Co3Fe3Mn2 (Pmm2) (under uniaxial strain of +3.6% in the [100] direction, other dimensions fixed) was studied in r2SCAN meta-GGA, where its net magnetization equals 2.41 μ_B/atom.
Within r2SCAN meta-GGA, InVSe4 (Cmmm) (at 5 GPa) is found to have a net magnetization of 0.10 μ_B/atom.